DFT results

SiN2 (Pa-3), +2% uniaxial strain along [111] | HSE06+BSE | real part of the complex refractive index at 589 nm with excitonic effects 2.336
Mg1 N4 W1 Zn2 (I-42m) | HSE06+BSE | real part of the complex refractive index at 589 nm with excitonic effects 2.568
zinc metastannate (ZnSnO₃) (R-3), fixed ZnTiO₃ cell | HSE06+BSE | real part of the complex refractive index at 589 nm with excitonic effects 2.024
zinc-blende magnesium selenide, biaxially strained by +1.5% in the (001) plane | HSE06+BSE | real part of the complex refractive index at 589 nm with excitonic effects 2.458 [expt.: unstrained MgSe (rock salt, Fm-3m): refractive index = 2.44 (at 589 nm)]
Ba1 Cs1 F3 (R3c), fixed FrBaF₃ cell | HSE06+BSE | real part of the complex refractive index at 589 nm with excitonic effects 1.570
Al2 Ba1 Se4 (Ama2) | HSE06+BSE | real part of the complex refractive index at 589 nm with excitonic effects 2.508
zinc zirconate (ZnZrO₃) (Pnma) | G0W0+BSE | real part of the complex refractive index at 589 nm with excitonic effects 2.243
magnesium metagermanate ilmenite, -0.5% strain applied along the [0001] axis | HSE06+BSE | real part of the complex refractive index at 589 nm with excitonic effects 1.907 [expt.: unstrained MgGeO3 (phase not stated): refractive index = 1.755 (at 589 nm, middle principal value)]